Computed values

Formula & Space group & System & Method & Remark & Result \\
\hline
the gas-phase ligand exchange Ga(C2H5)3 + GeH4 → GaH(C2H5)2 + GeH3CH2CH3 & - & - & transition-state theory with Eckart tunneling on PW6B95-D3(BJ)//ωB97X-D3(BJ) & not checked against measurements & log10 of the high-pressure-limit rate constant (cm³ molecule⁻¹ s⁻¹) at 100 °C -31.3; log10 of the high-pressure-limit rate constant (cm³ molecule⁻¹ s⁻¹) at 200 °C -27.7; log10 of the high-pressure-limit rate constant (cm³ molecule⁻¹ s⁻¹) at 300 °C -25.2; log10 of the high-pressure-limit rate constant (cm³ molecule⁻¹ s⁻¹) at 400 °C -23.5 \\
Ge(100) 2×1 with both atoms of every dimer bearing one I & - & etch step (*Ge)2(*GeI)GeI + H2O(g) + H2O(g) → (*Ge)2(*GeI)Ge(OH) + HI(g) + H2O(g) (H2O replacing I, with a second H2O as the proton's relay), 1.28 nm² cell & HSE06-D3(BJ)//r²SCAN+rVV10 & r2SCAN+rVV10 missed its lab check on barriers; the saddle covers only part of the step & reaction barrier with respect to the adsorbed reactant 1.04 eV; TS energy relative to separated reactants 0.47 eV; barrier for the reverse step, starting from an intermediate 0.61 eV; overall activation energy with desorption included, taken as the largest climb from any state to a later one 1.52 eV \\
(101) surface of α-cristobalite SiO₂ with 4.9 Q³ silanols/nm² & - & band of the bend of OH bonded to Si (mixed with the Si-O stretch of OH bonded to Si; motion of the slab's own bonds; the lower in wavenumber of 2 such; 2 modes per cell) at the reacting site after the step O-SiMe3* + MoO2Cl2 → O-MoO2Cl* + SiMe3Cl (earlier: SiMe3(NMe2) binds at O-H and loses NMe2 as HNMe2), 1.6 nm² cell & r²SCAN+rVV10 & such values missed their lab check in r2SCAN+rVV10; the product may have lower forms; less sure, as it couples to atoms that were held & intensity-weighted harmonic frequency ΣI_iω_i/ΣI_i 863 1/cm \\
disilicon dinitride oxide (Si₂N₂O) & Cmc2₁, No. 36 & point defect Cu_Si, net spin 4 μB at charge +1 and 3 μB at charge 0 & DD-r²SCAN & - & trap level E_t − E_v (+1/0) 1.44 eV; trap depth E_c − E_t (+1/0) 6.60 eV \\
a-Ga-Zn-O (cation ratio Ga:Zn = 5:1) & - & Ga atom (bonded to 6 O; to 5 O without the defect; 3.96 Å from the defect) at interstitial H (charge -1; as H on metal; nearest metals Ga at 1.6 Å, Ga at 2.3 Å, Ga at 2.6 Å, Ga at 3.0 Å and Ga at 3.2 Å) & LAK on r²SCAN geometries & such values missed their lab check; a learned potential made the glass; usually not the lowest form at this charge & ⁷¹Ga NMR quadrupolar coupling parameter C_Q -18.4 MHz \\
elementary step CH₃OH* → CH₃O* + H* at the Al/Ru-terminated (110) surface of RuAl & - & - & RPBE//rev-vdW-DF2 & not checked against measurements & reaction energy E_rxn, non-interacting separate adsorbates -0.68 eV \\
W transport along the (101̄1)/[12̄10] symmetric tilt grain boundary in hexagonal close-packed Ru & - & - & DFT-PBEsol & the same calculation in r2SCAN missed its lab check & segregation energy relative to the most stable site in bulk Ru (negative = favourable) -0.24 eV \\
layered hexagonal (held flat) ZnO with Na on 4.17% of the cation sites and Y on 4.17% of the cation sites & - & stress-free, one quasi-random Zn44Na2Y2O48 cell & DFT-r2SCAN & not checked against measurements & lattice constant a 3.454 Å; unit-cell edge c 4.498 Å \\
β-Ga₂O₃ (010) surface without adsorbates & - & surface Ga atom (bonded to 3 O, and to F of the adsorbate; 0.1 Å below the adsorbate-free surface's top heavy atom) beside reacted SiF4 (split into F3Si (on Ga and O) and F (on Ga)), coverage 0.73 per nm² & PBEsol ΔSCF on r²SCAN+rVV10 geometries & its lab check passed, but had no case like this; the surface is metastable, as it has a lower form; other products may be lower & Ga 2p3/2 relative binding energy (substrate line set to zero) 0.18 eV \\
hydroxylated monoclinic HfO₂ (001) surface with a bridging-OH density of 7.6 nm⁻² & - & recoil ejection of O from the surface, kick along the outward normal to the O atom, which has 3 O-Hf bonds to the surface and lies 2.22 Å below the highest atom, 1.06 nm² cell at 0 K & HSE06 on r²SCAN geometries & not checked against measurements & energy required to fully detach neutral O without re-optimisation of any atomic positions 9.52 eV \\
tantalum metal (Ta) & Im3̄m, No. 229 & substitutional Fe (Ta site) at the 1/2⟨111⟩ dislocation of screw character, Burgers vector 1/2⟨111⟩, line along ⟨111⟩, one defect per 8.5 Å of line & DFT-PBEsol & the same calculation in r2SCAN missed its lab check; only the best place tried, as it's hardly bound or is repelled & E_b to the dislocation, positive if attractive 0.01 eV \\
elementary step BH₃(ad) → BH₂(ad) + H(ad) on acac-modified Ir(111) (ligand density 1.9 nm⁻²) & - & 1.61 nm² cell, acac: acetylacetonate & harmonic transition-state theory on optB88-vdW//rev-vdW-DF2 & the same calculation in rev-vdW-DF2 missed its lab check on clean surfaces' barriers; the saddle is mainly another motion than the bond's breaking; further bonds break past the saddle & log10 k_fwd (s⁻¹) at 200 °C 12.9; log10 k_fwd (s⁻¹) at 300 °C 12.9; log10 k_fwd (s⁻¹) at 400 °C 13.0; base-10 logarithm of the per-site reverse rate constant in s⁻¹ at 300 °C and unit coverages 12.4 \\
reaction HCl* + O* → OH* + Cl* on Al/Cu-terminated η2-CuAl(001) (axes b < c < a) & - & - & RPBE//rev-vdW-DF2 & not checked against measurements & reaction energy E_rxn, non-interacting separate adsorbates -1.67 eV \\
a-In-Zn-O (cation ratio In:Zn = 2:1) & - & O atom (of a hydroxyl; neighbours Zn at 2.11 Å (which has 4 O), In at 2.35 Å (6 O), In at 2.44 Å (6 O); H at 0.972 Å; 0.97 Å from the defect) at interstitial H (charge +1; as a hydroxyl; nearest metals Zn at 2.4 Å, In at 2.8 Å, In at 2.8 Å, In at 2.9 Å and In at 3.2 Å) & r²SCAN ΔSCF & a learned potential made the glass; without the cell's charged background, about 0.2 eV higher per unit of positive charge & O 1s core-level binding energy shift relative to the O average in the defect-free film 1.88 eV \\
OH-terminated amorphous InGaZnO₄ (6.9 OH nm⁻²) & - & F atom (in C5HF6O2; bonded to C; one of 6 alike) of reacted hexafluoroacetylacetone (enol) (split into C5HF6O2 (on Ga) and H (on O)), coverage 0.86 per nm² & HSE06 ΔSCF on r²SCAN+rVV10 geometries & not checked against measurements; one small patch, and a learned potential made the glass; the surface is metastable, as it has a lower form; other products may be lower & core-level F 1s binding-energy shift relative to F bonded to C in gaseous Hhfac, a mean over 6 such atoms -0.96 eV \\
anion-substituted t-phase ZrO₂ (P42/nmc) with 3.12% N and 3.12% Cl on anion sites & - & stress-free, Zr32O60N2Cl2 cell & r²SCAN+rVV10 & not checked against measurements; the tetragonal cell is distorted, and is tetragonal only on average & minimum pseudocubic lattice parameter 5.127 Å; intermediate edge length of the pseudocubic cell 5.140 Å; longest pseudocubic lattice parameter 5.275 Å \\
La,Cl-codoped polar orthorhombic ZrO₂ (Pca2₁) with La on 6.25% of cation sites and Cl on 3.12% of anion sites & - & stress-free, one quasi-random Zr30La2O62Cl2 cell, uniform polarization reversal with oxygen crossing the cation planes, through Pbcm & DFT-PBEsol & the same calculation in r2SCAN+rVV10 missed its lab check; real films switch at far lower fields & forward-switching intrinsic E_c, from the steepest gradient of the energy–polarization path 13.3 MV/cm; theoretical intrinsic coercivity from the steepest slope of the polarization-reversal path, backward 11.7 MV/cm \\
polar orthorhombic HfO₂ (space group 29) with a cation-site Ce fraction of 12.5% & - & (001) film at -2% biaxial strain, one quasi-random Hf28Ce4O64 cell & r²SCAN+rVV10 & - & effective CN of Ce 6.8; average bond length of Ce 2.252 Å; effective CN of Hf 6.8; average bond length of Hf 2.120 Å; effective CN of O 3.4; average bond length of O 2.130 Å \\
a shorted capacitor of polar (Pca21) Hf0.5Zr0.5O2 (111) between Pt(111) electrodes & - & 6 cation planes thick, ordered alloy, fcc Pt strained to fit the film, abrupt single-domain model, polarization counted from cubic fluorite, with Nb in place of all the outermost cations and 1/2 O added for each outermost cation at its top interface, at the bottom electrode & LDA on r²SCAN+rVV10 geometries & the same calculation in r2SCAN+rVV10 missed its lab check; an electrode reconstructed; rough, as the potential in the film isn't linear; includes any change in the interface's bonding & change in electron Schottky barrier height on polarization reversal (P away from minus toward the electrode) 0.06 eV \\
a-Ga-Zn-O (cation ratio Ga:Zn = 2:1) & - & O atom (bonded to 3 Ga; 3.58 Å from the defect) at interstitial H (charge +1; as a hydroxyl; nearest metals Ga at 2.4 Å, Zn at 2.5 Å, Zn at 2.6 Å, Ga at 2.8 Å and Ga at 3.1 Å) & HSE06 on r²SCAN geometries & such values missed their lab check; a learned potential made the glass & ¹⁷O quadrupole coupling C_Q (eQV_zz/h) 5.41 MHz \\
amorphous oxide with a metal composition of In:Ga:Zn = 2:1:3 & - & In atom (bonded to 5 O at 2.14 to 2.16 Å), defect-free, quenched sample 5 & DFT-r2SCAN & such values missed their lab check, which had only other elements; a learned potential made the glass & ¹¹⁵In C_Q 234 MHz; asymmetry parameter of the nuclear quadrupole interaction 0.46 \\
pristine Mo(100) after an uptake of 5.1 F atoms nm⁻² & - & recoil ejection of F from the surface, kick along the outward normal to the F atom, which has 2 F-Mo bonds to the surface and is outermost, 0.79 nm² cell at 0 K & PBEsol on r²SCAN geometries & the same calculation in r2SCAN missed its lab check on differences between elements' cohesive energies & energy required to fully detach neutral F without re-optimisation of any atomic positions 5.94 eV \\
Al(CH₃)₃* → Al(CH₃)₂* + CH₃* on F-precovered, Al-terminated Al₃Ti(110) (15.0 F/nm²) & - & 1.4 nm² cell & harmonic transition-state theory on r²SCAN+rVV10//rev-vdW-DF2 & the same calculation in rev-vdW-DF2 missed its lab check on clean surfaces' barriers; the surface itself rearranges; the layer has a lower arrangement that the search missed; the saddle has no imaginary mode on a rigid slab; may include a further rebuilding of the surface; the saddle is mainly another motion than the bond's breaking & log10 k_fwd (s⁻¹) at 200 °C 4.7; log10 k_fwd (s⁻¹) at 300 °C 5.9; log10 k_fwd (s⁻¹) at 400 °C 6.7 \\
orthorhombic antipolar Hf₀.₅Zr₀.₅O₂ (space group No. 61, Pbca) containing germanium on 3.12% and cerium on 3.12% of its cation sites & - & stress-free, one quasi-random Hf15Zr15GeCeO64 cell & r²SCAN+rVV10 & - & mean atomic charge of Ge from Bader analysis 2.48 e; mean atomic charge of Hf from Bader analysis 2.73 e; mean atomic charge of Zr from Bader analysis 2.69 e; mean atomic charge of Ce from Bader analysis 2.41 e; mean atomic charge of O from Bader analysis -1.35 e \\
an extra Br atom in amorphous Ta36Si14N50 & - & mean over cells, no tunneling & PBEsol + harmonic transition-state theory on rescaled r²SCAN geometries and vibrations & not checked against measurements; a most stable site has a host atom moved to another place, and a lower one may have been missed; one hop may have a higher saddle; an unconverged hop may be higher; mostly host atoms move at a saddle, so the prefactor is poor; leaves out a cell with no converged saddle; for H in metallic glasses such barriers are mostly above the measured ones; a learned potential made the glass; may be off by several orders of magnitude & log10 of the diffusion coefficient in m²/s at 25 °C -77.7; log10 of the diffusion coefficient in m²/s at 100 °C -63.6; log10 of the diffusion coefficient in m²/s at 400 °C -38.5 \\
single-layer α-In₂Se₃-structured In₂SSe₂ with atomic planes Se/In/S/In/Se from the bottom up & - & uniform polarization reversal at fixed lattice & DFT-r2SCAN & not checked against measurements & ferroelectric switching energy barrier 96.80 meV per 5-atom cell \\
niobium trialuminide (NbAl₃) & I4/mmm, No. 139 & rhodium impurity atoms dissolved, rich limits set by the pure elements or spontaneous vacancies, ignoring other compounds & RPBE on r²SCAN geometries & the same calculation in r2SCAN missed its lab check & equilibrium activation energy for diffusion by the Al vacancy mechanism, relative to its most stable site (Nb-rich limit) 3.39 eV; activation energy for Al-vacancy-mediated diffusion at equilibrium under Al-rich conditions, referenced to the most stable site 5.49 eV \\
Si₃N₄/Al₀.₂₅Ga₀.₇₅N stack with interfaces on the polar Al₀.₂₅Ga₀.₇₅N faces & - & N atom (bonded to 3 Si at 1.66 to 1.76 Å; 5.3 Å from the defect's centre; 5.4 Å into the amorphous Si3N4 from the interface at the metal face (0001) of Al0.25Ga0.75N) at an N vacancy (charge -1; 3.7 Å into the amorphous Si3N4 from the interface at the N face (000-1) of Al0.25Ga0.75N) in a stack & HSE06 ΔSCF & atoms' shifts narrowly missed their lab check; one small model of the interface & N 1s chemical shift relative to the same atom in the absence of the defect -0.10 eV \\
solid Hf(hmds)2(NMe2)Cl & - & molecular crystal, space group P21/c, 8 formula units per primitive cell, hypothetical packing copied from the Zr analogue & r²SCAN-D4//rev-vdW-DF2 & the same calculation in rev-vdW-DF2 missed its lab check on differences between like compounds & electronic energy change on sublimation (no vibrational terms) 113.8 kJ mol⁻¹; latent heat of sublimation at 298 K, estimated by subtracting 2RT from the static energy 108.9 kJ mol⁻¹; D4 term of the sublimation energy excluding zero-point and thermal effects 83.6 kJ mol⁻¹ \\
initially unpassivated gold (111) surface with chlorine adsorbed to an areal density of 13.7 atoms/nm² & - & 0.87 nm² cell & RPBE//r²SCAN+rVV10 & a rebuilt layer, which a real surface needn't reach; r2SCAN+rVV10 missed its lab check on level shifts & E_vac − E_F 7.26 eV; work-function difference, modified minus unmodified surface 2.27 eV \\
ZrN & Fm-3m & in compression along [110], other stresses relaxed & DFT-PBEsol & - & true stress in compression at 0.8% strain 2.87 GPa; true stress in compression at 2% strain 7.32 GPa; true stress in compression at 4% strain 15.3 GPa; true stress in compression at 6% strain 24.7 GPa; true stress in compression at 8% strain 34.9 GPa; true stress in compression at 10% strain 45.6 GPa \\
zinc-blende ZnSe & F4̄3m, No. 216 & point defect N_Se, charge -1 & DFT-HSE06 & - & isotropic on-site force constant of N 14.6 eV/Å² \\